At the ωB97M(2) with measured sublimation enthalpies level, the reaction of Mo(CH2CHCH2)4 gas with 2 CH3CH2OH gas to form solid molybdenum, 4 CH3CHCH2(g) and 2 CH3CHO(g) (remark: the same calculation in ωB97M-V missed its lab check) shows a heat of reaction at 298 K (ΔH) of -0.78 eV. At the ωB97M(2) with measured sublimation enthalpies level, the reaction Ir(C2H4)2(acac)(g) + 47/2 H2O2(g) → Ir(s) + 9 CO2(g) + 31 H2O(g) (acac: acetylacetonate) (remark: the same calculation in ωB97M-V missed its lab check) shows a heat of reaction at 298 K (ΔH) of -78.36 eV. At the ωB97M-V with measured sublimation enthalpies level, the reaction Ru(cod)(CO)3(g) + 4 N2H4(g) → Ru(s) + 8 HCN(g) + 3 CO(g) + 10 H2(g) (cod: 1,5-cyclooctadiene) (remark: this method missed its lab check) shows a heat of reaction at 298 K (ΔH) of 8.11 eV. At the CCSD(T) with measured sublimation enthalpies level, the reaction Rh(CH2CHCH2)3(g) + 3/2 CH3OH(g) → Rh(s) + 3/2 HCHO(g) + 9/2 C2H2(g) + 9/2 H2(g) shows a heat of reaction at 298 K (ΔH) of 9.64 eV.